Simulation summary

Formula & System & Method & Remark & log10 of the reactive sticking coefficient at 300 °C, neglecting site blocking by the layer \\
\hline
loss of one H atom from adsorbed RhH(CO)$_{4}$ to the Rh(111) surface, leaving Rh(CO)$_{4}$* and H*, at a CO precoverage of 6.0 per nm² & in-plane cell area 1.01 nm² & harmonic transition-state theory on RPBE//rev-vdW-DF2 & the layer rearranges into a higher form than its reference, and a lower one may exist; any barrier to entering the layer is left out & -0.4 \\
dissociation step Ir(CH$_{2}$CHCH$_{2}$)(CO)$_{3}$(ad) → Ir(CO)$_{3}$(ad) + CH$_{2}$CHCH$_{2}$(ad) on Ir(111) precovered with 3.1 × 10¹⁴ CH$_{2}$CHCH$_{2}$/cm² & in-plane cell area 1.61 nm² & harmonic transition-state theory on optB88-vdW//rev-vdW-DF2 & the same calculation in rev-vdW-DF2 missed its lab check on clean surfaces' barriers; the barrier may be far too high, as the path may not begin at the reactant's lowest pose; may be too fast, as any rise to the separated fragments isn't counted & 0.0 \\